DFT results

[PBEsol] BaCa₂Au₂ (space group I4/mmm), (1 0 0) facet, 9.6 Å slab: surface energy = 0.5 J/m²
[MACE-MPA-0 (machine-learned potential)] BaSrRu₂O₆ (space group I-42m), (1 0 0) facet, 11.1 Å slab: surface energy = 1.0 J/m²
[HSE06] CaLaZnIn (space group F-43m), (1 1 0) facet, 8.0 Å slab (remark: doubtful: it includes the strain energy of another functional's geometry): surface energy = 0.8 J/m²
[r²SCAN+SOC] SrLa₂Sn₂ (space group P4/mbm), (1 0 0) facet, 9.0 Å slab: surface energy = 0.9 J/m²